Computed values

Crystal & Space group & Theory & Remark & Result \\
\hline
KCaAsO3 & P213 & a learned potential, Reuss's bound at 300 K, on a structure that the potential relaxed and DFT didn't & - & Reuss-averaged bulk modulus B_R at room temperature (ML potential) 38.7 GPa \\
Ba2PdGe3 & P6/mmm & r²SCAN & - & heat of formation -0.74 eV per atom \\
Ba5Tl2In3Bi & P-6m2 & r²SCAN & - & magnetic moment 0.00 μB/atom \\
CuGaI4 & I-4 & r²SCAN+rVV10 & - & lowest optical phonon frequency ω_opt(Γ) 45 cm-1; highest Γ-point phonon frequency including LO–TO splitting 226 cm-1 \\
CeThPoO6 & Imm2 & GGA-PBEsol & - & magnetic moment 0.00 μB/atom \\
NaAgO & I4/mmm & r²SCAN+rVV10 & - & mean refractive index change per unit pressure 13.44 10⁻³ per GPa; max. stress optical coefficient (SOC) 17.9 per TPa; maximum acousto-optic figure of merit M_2 for longitudinal waves 11.29 10⁻¹⁵ s³/kg; maximum Brillouin figure of merit n⁷p²/(ρv) 395.2 10⁻⁹ m² s/kg \\
trigonal BaSi2 & - & r²SCAN+rVV10, for the best-conducting or the mean polarisation & above a zero of ε1 at 0.98 eV that is too damped to count & energy of the lowest-lying plasmon mode for the most conducting or the mean polarization 11.77 eV \\
Rb2TlSn3F9 & P3c1 & HSE & - & theoretical E_g^dir 4.76 eV; theoretical E_g^SOC 4.26 eV \\